Calculations on Pt6AuAs in Fm-3m with HSE06 yield a calculated E_gap of 0.00 eV. Calculations on RhIn in P63/mmc (lattice fixed to that of PdIn) with LDA yield a calculated E_gap of 0.00 eV. With HSE06+D3, we obtain for CaMgBiI in R-3m (remark: without LO-TO splitting) a highest phonon wavenumber at q = 0 (without LO–TO splitting) of 252 cm-1. With r²SCAN-L, we obtain for MgHgS2 in Pmn21 a calculated E_gap of 1.71 eV. Calculations on Sn2Sc2S5 in P-3m1 with r²SCAN+rVV10 (remark: without LO-TO splitting) yield a highest phonon wavenumber at q = 0 (without LO–TO splitting) of 337 cm-1. Calculations on β-NiMn (uniaxial strain ∥ [001]: +4.5%) with PBEsol (remark: without LO-TO splitting) yield a highest phonon wavenumber at q = 0 (without LO–TO splitting) of 265 cm-1. Calculations on L12 NiPt3 with HSE12s yield a calculated E_gap of 0.00 eV. With r²SCAN, we obtain for IrNi5 in Cmmm (-2.25% biaxial strain in the (010) plane) a DOS within ~0.2 eV of EF of 1.111 states/eV per atom, a spin polarization around the Fermi energy of -67.64 %, a max. atomic spin moment ms of 0.844 μB, an E(ε) − E(0) of 11.12 meV atom⁻¹ and a mean in-plane stress σ∥ (positive = tensile) of -7.592 GPa.